ordered ZrS1.5Te0.5 (space group P3m1, no. 156) was studied in HSEsol, where its calculated electronic band gap equals 0.0 eV. Within HSE06@PBE, ordered ZnS0.5Se0.5 (space group P3m1, no. 156) (-1.5% biaxial strain in the (0001) plane) is found to have a calculated electronic band gap of 2.8 eV. HfTi3Si4 (space group Pmn21) (-0.5% biaxial strain in the (001) plane) was studied in PW91, where its calculated electronic band gap equals 0.0 eV. Within r2SCAN, InGa2ScN4 (space group P3m1, no. 156) is found to have a calculated electronic band gap of 1.5 eV.